Computed values

Q: What does transition-state theory on rev-vdW-DF2//r2SCAN+rVV10 give for H2O adsorbed on a full inhibitor layer of aniline (bound by aniline + OH* → C6H6N* + H2O; 2.7 per nm²) on amorphous TiO2 with 4.1 OH per nm² (1.46 nm² cell) (remark: r2SCAN+rVV10 missed its lab check on layers' densities and losses; one patch of a glass that a learned potential made)?
A: The Ea(molecular desorption, 250 °C) in the Arrhenius rate law is 0.47 eV, the log10[k_des,mol (s⁻¹)] at 150 °C is 10.6, the log10[k_des,mol (s⁻¹)] at 250 °C is 11.7, the log10[k_des,mol (s⁻¹)] at 350 °C is 12.4 and the log10[k_des,mol (s⁻¹)] at 450 °C is 12.9.

Q: What does r2SCAN+rVV10 give for AlMe3 adsorbed on W(110), with half a layer of O in threefold hollows (2×1) (coverage 0.88 per nm², intact) (remark: at best metastable, as a reacted form is lower in r2SCAN+rVV10)?
A: The d_min(C_ads-W_surf) is 2.30 Å, the d_min(H_ads-W_surf) is 2.22 Å, the d_min(Al_ads-O_surf) is 1.85 Å, the maximum adsorption-induced Al–C bond length change is 0.250 Å and the maximum adsorption-induced C–H bond length change is 0.026 Å.

Task: estimate the r2SCAN result for YPt₂In (P6₃/mmc) (r2SCAN structure).
Answer: average carrier speed at the Fermi level 6.24 ×10⁵ m/s

Task: estimate the ωB97M-V//ωB97X-D3(BJ) result for the gas-phase dissociation SiHF2⁺ → SiF2 + H⁺ (remark: not checked against measurements).
Answer: energy change on dissociation at 0 K 6.74 eV

Task: estimate the LDA result for polar orthorhombic (Pca21) ZrO2 with Ti on 6.25% of the cation sites ((111) film at -1% biaxial strain, one quasi-random Zr30Ti2O64 cell, uniform polarization reversal with oxygen crossing the cation planes, through Pbcm) (remark: not checked against measurements).
Answer: barrier height for polarization switching 111.2 meV per formula unit, energy offset of the reversed-polarization state from the starting state, without dopant migration -1.5 meV per formula unit and Psp (half the switching charge along c) 65.2 μC cm⁻²

Q: What does DD-PBE0 give for amorphous InGaZnO₄ containing an O_i defect (at a site where it rests at charge 0 as a peroxide ion, with O bonded to Ga at 1.96 Å, Zn at 2.07 Å, In at 2.38 Å, and O bonded to Ga at 2.05 Å, Ga at 2.12 Å, In at 2.38 Å, Fermi level at the conduction band minimum, against ½O2) (remark: a learned potential made the glass; not checked against measurements, and a related check on crystals missed; a single hole may be bound too weakly; one site in one model; includes a lasting rearrangement of the glass)?
A: The ΔEf (charge -1) is -0.28 eV.

Q: What does HSE06-D3(BJ)//r2SCAN+rVV10 with a ωB97M-V cluster correction give for the etch step (*O)3Si(CH3) + HCl(g) → (*O)3SiCl + CH4(g) (HCl replacing CH3) on a-SiO₂ with Si-CH₃ species at an areal density of 4.1 nm⁻² (at the Si that starts bonded to O at 1.61, O at 1.64, O at 1.66 and C at 1.84 Å, whose 1.84 Å bond breaks, 1.45 nm² cell) (remark: r2SCAN+rVV10 missed its lab check on barriers; may include the release of crowding strain; one patch of a glass that a learned potential made; one site of one small amorphous model)?
A: The E(TS) − E(adsorbed reactants) is 2.39 eV, the barrier height relative to the separated reactants is 2.02 eV and the energy barrier for the back reaction from the adsorbed product complex is 3.24 eV.

Q: What does ωB97M-V/SMD//B3LYP-D4 give for the aqueous cleavage of the Ga-O bond of Ga(OH)2(H2O)-OGa(OH)2(H2O) (a cluster model of Ga2O3) by oxalic acid (3 further explicit waters, etchant at 1 mol/L, a path on which the metal first binds the new group) (remark: this method missed its lab check; no saddle was found, so a constrained structure stands in for it; includes the metal's uptake of water; the metal may hold too few waters; forms with a further bridge, which can be much lower, were left out)?
A: The relative electronic energy of TS2 (Ga–O bond forming, separated reactants = 0) is -92.2 kJ/mol.

Q: What does r2SCAN+rVV10 give for Hf(NEtMe)4 adsorbed on a free monolayer of WSe2 (coverage 0.66 per nm², intact) (remark: not checked against measurements)?
A: The adsorbate binding energy Eb (more negative = stronger binding) is -0.86 eV.

Q: What does HSE06 give for C_S point defect in suspended monolayer 2H-MoS₂ (remark: such values missed their lab check)?
A: The (1+/0) thermodynamic transition level above the valence band edge is -0.23 eV, the (1+/0) thermodynamic transition level below the conduction band edge is 2.45 eV, the Fermi-level position of the +1/0 charge-state transition, with the vacuum level as zero is -6.61 eV, the (0/1-) thermodynamic transition level above the valence band edge is 1.53 eV, the (0/1-) thermodynamic transition level below the conduction band edge is 0.69 eV and the Fermi-level position of the 0/-1 charge-state transition, with the vacuum level as zero is -4.84 eV.

Task: estimate the HSE06 (relaxed in HSE06) result for F_O in amorphous In-Ga-Zn-O (In:Ga:Zn = 1:2:1) (at an O site originally bonded to Zn at 1.87 Å, Zn at 1.91 Å, In at 1.99 Å, Fermi level at the conduction band minimum, against ½F2 and ½O2) (remark: a learned potential made the glass; not checked against measurements; one site in one model).
Answer: ΔEf (charge +1) -0.52 eV

Q: What does PBEsol give for a 3-atom Bi cluster on bare θ-TaN(0001), ending in Ta (lowest form found, unreacted with the surface) (remark: the same calculation in r2SCAN+rVV10 missed its lab check)?
A: The energy gain per atom on clustering of isolated adatoms (positive if clustering is favorable) is -0.09 eV, the E_detach (one atom to an isolated adatom) is 0.09 eV and the Eb = (E_slab + n E_atom − E_cluster/slab)/n is 4.87 eV.

Task: estimate the r2SCAN + T-matrix and Boltzmann transport result for a Pᵢ center in α-Al₂O₃ (R3̄c) (charge +3, no free-carrier scattering, 1e20 defects/cm³, averaged over directions) (remark: this method missed its lab check on dopants that give free carriers; the defect's scattering is probably a little low).
Answer: decrease in the lattice contribution to the thermal conductivity at 300 K 31 % and 1/κ_defective − 1/κ_pristine at 300 K 11 m K/kW

Task: estimate the HSE06 result for a Ga vacancy near the interface of Al2O3 on GaN(0001) (4.2 Å into the GaN from interface 2, the N face, (000-1), of GaN against Al2O3, at a site bonded to 4 N) (remark: one site in one model; shallow levels aren't counted; the defect moves or rebonds away from this site; includes a wider rearrangement of the stack).
Answer: stable defect charge at EF − EV = 0, with EV that of GaN 4 e and most stable defect charge when the Fermi energy is at the bottom of the GaN conduction band -3 e

Q: What does PBEsol + harmonic transition-state theory on rescaled r2SCAN geometries and vibrations give for a single F atom inserted into amorphous Ta₃₆Si₁₄N₅₀ (mean over cells, no tunneling) (remark: not checked against measurements; a cell of the glass isn't fully settled; for H in metallic glasses such barriers are mostly above the measured ones; a learned potential made the glass; may be off by several orders of magnitude)?
A: The log10 of the diffusion coefficient in m²/s at 25 °C is -46.9, the log10 of the diffusion coefficient in m²/s at 100 °C is -38.8 and the log10 of the diffusion coefficient in m²/s at 400 °C is -24.4.

Q: What does r2SCAN-D4//ωB97X-D3(BJ) give for the electron-induced heterolytic cleavage SiHF₂Cl → SiF₂Cl⁺ + H⁻ in the gas phase (remark: not checked against measurements)?
A: The thermochemical reaction threshold ΔE(0 K) is 11.93 eV.

Q: What does r2SCAN+rVV10 give for B3-type AlN with Cr at 50% cation-site occupancy (stress-free, one quasi-random Al24Cr24N48 cell) (remark: not checked against measurements; an electronic state is unsure)?
A: The lattice parameter a is 4.414 Å.

Task: estimate the PBEsol on HSE06 geometries result for the model's only O atom bonded to two Ge in the amorphous Al2O3 in a stack of Al₂O₃/Ge(001) interface (remark: atoms' shifts narrowly missed their lab check; one small model of the interface).
Answer: initial-state XPS shift of the O 1s line relative to its mean position within the amorphous Al₂O₃ 0.68 eV

Q: What does HSE06 on r2SCAN geometries give for an O vacancy holding two H (charge +1; as two H on metals; the missing O was bonded to 2 Ga and 1 Zn; nearest metals Ga at 1.7 Å, Zn at 1.8 Å, Ga at 2.9 Å, Zn at 3.5 Å and Zn at 3.5 Å) in amorphous ternary oxide containing gallium and zinc in a mole ratio of 1 to 5 (remark: not checked against measurements; a learned potential made the glass; this form is never the stable one in HSE06)?
A: The standard deviation of the full EPR spectrum due to In, Ga and H hyperfine splittings is 17.0 mT, the standard deviation of the complete electron paramagnetic resonance line shape from hyperfine coupling to all indium, gallium and hydrogen nuclei but the single largest contributor is 1.8 mT and the effective fraction of the ~150-atom cell over which the spin is delocalised (participation ratio) is 0.036.

Q: What does LAK on r2SCAN geometries give for an O atom (bonded to 2 In, 1 Ga and 1 Zn; 3.51 Å from the defect) at interstitial H (charge -1; as a hydroxyl; nearest metals Ga at 2.4 Å, Zn at 2.7 Å, Ga at 2.8 Å, Zn at 2.8 Å and Zn at 3.0 Å) in amorphous InGaZnO_x (In/Ga/Zn molar ratio 3/1/1) (remark: such values missed their lab check; a learned potential made the glass; it may ionize in a larger cell; metals trap two of the electrons, and in HSE06 such forms are almost never as stable as charge +1; includes a lasting rearrangement of the glass)?
A: The ¹⁷O NMR quadrupolar coupling parameter C_Q is 1.17 MHz.

Q: What does r2SCAN give for an O atom (bonded to 2 In and 2 Ga; 3.77 Å from the defect) at an O vacancy holding one H (charge +1; as H on metal; the missing O was bonded to 4 In; nearest metals In at 2.1 Å, In at 2.2 Å, In at 2.3 Å, Ga at 3.3 Å and In at 3.6 Å) in amorphous ternary oxide containing indium and gallium in a mole ratio of 1 to 2 (remark: not checked against measurements; a learned potential made the glass; without the cell's charged background, about 0.2 eV higher per unit of positive charge; with the core hole its sign may differ)?
A: The initial-state contribution to the O 1s binding energy shift from the average over O atoms in the defect-free film is 0.70 eV and the O 1s BE shift (initial state only, same atom, defective minus pristine) is 0.05 eV.

Task: estimate the r2SCAN+rVV10 result for the band of the wag of CH2 bonded to C and S (mixed with the rock of CH3 bonded to C; one mode per cell) at the reacting site after the step OH* + EtSH → SEt* + H2O on hydroxylated monoclinic HfO2(-111), with 2.3 terminal OH and 2.3 bridging OH per nm² (1.3 nm² cell) (remark: the product may have lower forms).
Answer: weight of the assigned motion in the band 60 %

Q: What does rev-vdW-DF2 give for H₂ adsorbed on (0001)-oriented ruthenium after prior adsorption of 2.5 C₅H₅ groups per nm² (1.59 nm² cell) (remark: this method missed its lab check on clean surfaces; an adsorbed state may be short-lived; it may split as it lands; the clean surface's cell may differ in width)?
A: The change in E_ads with respect to the pristine surface (positive = less strongly bound) is 0.10 eV.

Q: What does PBEsol give for randomly distributed O interstitials in Pd₂Si (P6̄2m) (3.2 per 100 lattice sites) (remark: part may come from the host's own distortion; many defects may have changed form on relaxing; a cell changed shape, which a film might not allow)?
A: The RMS atomic displacement from lattice sites is 0.22 Å, the largest principal strain against the perfect crystal at equal volume (in any cell, uncertain by up to 2 points) is 3.0 %, the mean coordination number (CN) of an interstitial with Si atoms is 2 and the mean coordination number (CN) of an interstitial with Pd atoms is 0.1.

Q: What does r2SCAN+rVV10//rev-vdW-DF2 give for AlBrCl2 adsorbed on Al/Sc-terminated Al3Sc(111) (remark: the same calculation in rev-vdW-DF2 missed its lab check on binding energies)?
A: The ΔG_ads (harmonic approximation, 200 °C, 10 Pa) is -0.75 eV, the ΔG_ads (harmonic approximation, 300 °C, 10 Pa) is -0.50 eV and the ΔG_ads (harmonic approximation, 400 °C, 10 Pa) is -0.26 eV.

Task: estimate the LDA result for wurtzite GaN with 16.7% La on the cation sublattice ((0001) film at -2% biaxial strain, one quasi-random Ga40La8N48 cell, lowest unconstrained path found for polarization reversal in 48 formula units) (remark: not checked against measurements).
Answer: barrier height for polarization switching 70.9 meV per formula unit

Q: What does RPBE//rev-vdW-DF2 give for the reaction Ni(tmeda)Cl2(g) + 3/2 Si2H6(g) → NiSi2(s) + tmeda(g) + SiCl2(g) + 9/2 H2(g) (tmeda: tetramethylethylenediamine) (remark: this method missed its lab check, putting depositions too far uphill)?
A: The ZPE-uncorrected reaction energy (electronic energies only) is -0.90 eV, the ΔrG at 200 °C, pi = 1 bar for every gas is -3.54 eV, the ΔrG at 300 °C, pi = 1 bar for every gas is -4.03 eV and the ΔrG at 400 °C, pi = 1 bar for every gas is -4.52 eV.

Task: estimate the B2GP-PLYP-D3(BJ)//ωB97X-D3(BJ) result for gaseous Si(iBu)Cl3 (name: trichloro(isobutyl)silane).
Answer: adiabatic electron affinity Eea 0.27 eV

Q: What does r2SCAN+rVV10 + SOC give for the cross-layer V_Se–Mo_Se complex in freestanding single-layer 2H-MoSe₂ (remark: such values missed their lab check)?
A: The (1-/2-) thermodynamic transition level above the valence band edge is 2.16 eV, the (1-/2-) thermodynamic transition level below the conduction band edge is -0.70 eV and the Fermi-level position of the -1/-2 charge-state transition, with the vacuum level as zero is -3.32 eV.

Q: What does PBEsol ΔSCF on r2SCAN+rVV10 geometries give for a Mo atom (in F5Mo; bonded to 5 F, and to Co of the surface) of reacted MoF6 (split into F5Mo (on Co) and F (on Co)) on pristine cobalt (0001) substrate (coverage 1.19 per nm²) (remark: not checked against measurements; other products may be lower; about the mean of a spin-split line; less sure for a transition metal in a compound)?
A: The Mo 3d5/2 binding energy shift relative to Mo bonded to 6 F in gas-phase MoF₆, with the work function of the adsorbate-free surface added is -7.96 eV.

Q: What does B2GP-PLYP-D3(BJ)//ωB97X-D3(BJ) give for the gas-phase dissociative ionization e⁻ + GeHEt → GeH⁺ + C2H5 + 2 e⁻ (remark: not checked against measurements)?
A: The thermochemical reaction threshold ΔE(0 K) is 10.24 eV.

Task: estimate the HISS result for a Si monovacancy in the vicinity of the Si₀.₇₅Ge₀.₂₅(110)/SiO₂ interface with Si₀.₇₅Ge₀.₂₅ biaxially strained to the Si lattice parameter (4.5 Å into the Si0.75Ge0.25 from interface 2, at a site bonded to 1 Ge + 3 Si, Fermi level at the VBM of Si0.75Ge0.25, against Si) (remark: one site in one model; a nearby site is lower; a lower state of another sort isn't counted; not checked against measurements).
Answer: ΔEf, charge state -2 5.88 eV